formula, space group, method, remark, net magnetization [μB/atom]
La₂NI₃, P1̄, vdW-DF-cx, -, 0.00
intermetallic Rb₃Hg₃Cd, C2/m, r2SCAN, -, 0.00
La₂GdScRuI₅, P1, r2SCAN, -, 0.00
Ag₂OF, P2/m, r2SCAN, -, 0.00
zinc titanium molybdenum nitride Zn₂TiMoN₄, P3̄m1, r2SCAN, -, 0.00
magnesium rhenium nitride MgReN₃, Cc, r2SCAN, -, 0.00
magnesium silver gallium antimonide MgAgGa₃Sb₄, P4̄3m, r2SCAN+rVV10, -, 0.00
Zn₂HfGeO₆, P2₁/c, HSE06, -, 0.00
intermetallic BaCr₅Fe₃, Amm2, r2SCAN, the magnetic order is undecided, 0.00
Bi2InTe3, R-3m, r2SCAN+rVV10, -, 0.00
copper magnesium iron oxide CuMgFeO₄, Imma, r2SCAN+U, -, 0.00
titanium ruthenium oxide Ti₃RuO₈, Cm, r2SCAN+U, -, 0.06
tin selenide SnSe₃, P2₁/m, r2SCAN+rVV10, -, 0.00
VSn2, Fddd, r2SCAN, -, 0.00
Ba₃Ca₂(BO₃)₃Cl, C222₁, r2SCAN, -, 0.00
CaCuCoF7, C2/c, HSE06, -, 0.00
SnSF2, P3121, r2SCAN+rVV10, -, 0.00
lithium barium telluride Li₂BaTe₂, P3̄m1, r2SCAN+rVV10, -, 0.00
GeW₂O₆, P4₂/mnm, r2SCAN, -, 0.00
intermetallic Fe₂NiPt, P4/mmm, r2SCAN, -, 1.78
titanium tungsten silicide TiW₃Si₂, P4mm, r2SCAN, -, 0.00
CsRuO4(O2)Cl, P-1, r2SCAN, the magnetic order is undecided, 0.00
Ti3RuGa2Ge3, P21/c, r2SCAN, -, 0.00
tantalum nitride Ta₅N₃, Pca2₁, r2SCAN, -, 0.00
HoMnFeGeC, C2/m, r2SCAN, 4f moments left out, 0.00
gallium rhenium nitride Ga₂ReN₃, Cmc2₁, r2SCAN, -, 0.00
lanthanum scandium nitride La₂ScN₃, Pmmn, r2SCAN, -, 0.00
strontium iron oxide SrFe₂O₅, Pmc2₁, r2SCAN+U, -, 0.00
niobium vanadium selenide NbVSe₆, P2₁/m, r2SCAN+D4, -, 0.00
intermetallic MnFe, R3̄m, r2SCAN, -, 2.23
CaTi5Ag, P6/mmm, r2SCAN, -, 0.00
AuSb₄P₅, P1̄, r2SCAN+rVV10, -, 0.00